Q: What does LAK on r²SCAN geometries give for an In atom (neighbours O at 2.13, 2.13, 2.18, 2.20, 2.23 and 2.37 Å; nearest metal Ga at 2.99 Å; 4.37 Å from the defect) at interstitial H (charge 0; as H on metal; nearest metals Zn at 1.7 Å, In at 2.2 Å, Ga at 2.7 Å, Ga at 3.1 Å and Ga at 3.2 Å) in glassy InGaZnO4 (remark: a learned potential made the glass; the structure isn't a minimum in HSE06; this form is never the stable one in HSE06)?
A: The net s spin on the atom (in its PAW sphere) is -0.001 electrons, the net p spin on the atom (in its PAW sphere) is -0.001 electrons and the net d spin on the atom (in its PAW sphere) is 0.000 electrons.

Q: What does PBE0-D3(BJ) on r²SCAN+rVV10 geometries give for one CO2 molecule in amorphous SiO2 (at one cell's bottleneck, in a ring of 9 Si and 9 O atoms, centred 2.2 Å from the nearest atom of the undisturbed glass, closest contact C to O 2.49 Å) (remark: not checked against measurements; a learned potential made the glass)?
A: The barrier to permeation (highest point of the easiest path through the glass, relative to the free gas) is 0.61 eV and the barrier to diffusion (highest point of the easiest path through the glass, relative to the lowest site) is 1.03 eV.

Q: What does r²SCAN molecular dynamics give for one impact of a neutral 5 eV F atom on clean (-111) surface of monoclinic HfO2 (incident along the normal, aimed at a point 0.1 Å from the highest Hf atom, on a line that passes 1.69 Å from O at the top and 0.10 Å from Hf 0.9 Å below the top, slab at 0 K) (remark: the total energy wasn't well conserved; one trajectory, not a mean)?
A: The greatest recoil energy of any of the slab's O atoms is 0.69 eV and the greatest recoil energy of any of the slab's Hf atoms is 1.69 eV.